Simulation summary

At the HSE06 level, tetragonal ScTa2Sn4 (I4/mmm) shows an atomic volume of 21.6 A^3/atom. According to MN12-SX, cubic MgTaCo2 (Fm-3m) (lattice fixed to that of MgTaIr2) has a calculated VBM–CBM gap of 0.00 eV. According to HSE06, cubic Pb2ZrTaO6 (Fm-3m) has an atomic volume of 13.8 A^3/atom. According to HSE06, rhombohedral InGaAl5N7 (R3m) has a bulk modulus B_0 of 197 GPa. According to LDA, tetragonal Hf5Pt3 (P4/mmm) has a density of states within about 0.2 eV of the Fermi energy of 0.645 states/eV per atom. At the r2SCAN+D3(BJ) level, Cu2SnGeO6 (Pmm2) (-1.5% biaxial strain in the (001) plane) shows an a-axis length of 3.031 Å, a lattice parameter b of 7.662 Å, a unit-cell parameter c of 5.016 Å, a theoretical density of 5.909 g/cc, a mean nearest-neighbour (NN) spacing of 1.876 Å and a minimum first-shell distance around Sn of 1.952 Å. At the DD-RSH-CAM level, orthorhombic C2N2Te3 (Pnma) (at 2 GPa) shows a calculated VBM–CBM gap of 2.60 eV. According to PBEsol, trigonal Sr3Ga3Si2SbO14 (P321) has a photon energy at which the absorption coefficient reaches 10 μm⁻¹ of 4.463 eV, a R(589 nm) of 9.599 %, a RI at 589 nm of 1.898, an extinction coefficient κ (λ = 589 nm) of 0.000, a RI at 193 nm of 2.325 and an extinction coefficient κ (λ = 193 nm) of 0.316.